RPBE-D3//r2SCAN+rVV10 run on atomic F adsorbed on α-cristobalite SiO2(101) with 4.9 OCH3 per nm², coverage of 0.61 nm⁻² (remark: not checked against measurements; distant slab atoms move, so it may depend on the cell's size; at best metastable, as a reacted form is lower in r2SCAN+rVV10) finished: adsorption energy (negative if bound) = -1.31 eV, adsorption energy (against half a free F2 molecule) = -0.33 eV